Computed values

| Crystal | System | Method | Remark | net Co growth per cycle at 400 °C [atoms/nm²] | net Si growth per cycle at 400 °C [atoms/nm²] |
|---|---|---|---|---|---|
| CoCp(CO)2/SiH2Cl2 thermal ALD process for CoSi on Co/Si-terminated CoSi(100) | doses: 10 Pa for 2 s then 100 Pa for 10 s, with 5 s purges | a mean-field microkinetic model on rev-vdW-DF2 (worse than guessing on published processes) | this model missed its lab check; growth from the precursor alone may be false; the model has no sink for the precursor's carbon, so any that stays limits growth; some by-products' volatility is assumed; self-limited growth, off the film's composition, with solid C favoured | 1.3 | 2.5 |
| thermal atomic layer deposition of CoSi2 from sequential pulses of Co(acac)2 and SiH4 on the Si-terminated CoSi2(111) surface | doses: 10 Pa for 2 s then 100 Pa for 10 s, with 5 s purges, acac: acetylacetonate | a mean-field microkinetic model on optB88-vdW//rev-vdW-DF2 (worse than guessing on published processes) | this model missed its lab check; growth from the precursor alone may be false; the model has no sink for the precursor's carbon, so any that stays limits growth; saturation is unsure, as dense layers rebuild the surface; no growth of CoSi2, with solid SiO2 favoured; that may be false, as this functional puts deposition too far uphill | 0.00 | 0.0057 |